Calculated properties

Compound & Symmetry & Theory & Volume [Å^3/atom] \\
\hline
AlAs$_3$Ga$_3$N & Pm & HSE & 19.2 \\